First-principles data

crystal	symmetry	system	functional	relative change in the (0001) interplanar spacing [%]
Cd2InGa3O8	R-3m	+1.2% biaxial strain in the (0001) plane	PBEsol	-0.893
InAlSb2	P3m1	-0.5% biaxial strain in the (0001) plane	PBEsol	0.296
LaLuO3	P3m1	+0.5% biaxial strain in the (0001) plane	PBE	-0.614
rhombohedral ScGa2AlO6	R3	ε_biax = +3% in the (0001) plane	PBE	-2.053
trigonal Ga5AlN6	P3m1	ε_biax = +2.4% in the (0001) plane	PBEsol	-1.168
WTi3C4	R-3m	+1% biaxial strain in the (0001) plane	PBEsol	-0.634
rhombohedral MnO	R-3m	ε_biax = -3% in the (0001) plane	PBE	3.255
trigonal CsW3Cl9	P-3	ε_biax = +1.6% in the (0001) plane	r2SCAN	-1.053